Formula & Symmetry & Functional & Remark & ΔH$_{mix}$ relative to In$_2$TeSe (Cm) and In$_2$SSe (Cm) [meV per atom] \\
\hline
monoclinic ordered InTe$_{0.25}$S$_{0.25}$Se$_{0.5}$ & Cm & r²SCAN+D3(BJ) & doubtful: it includes the strain energy of another functional's geometry & 10.93 \\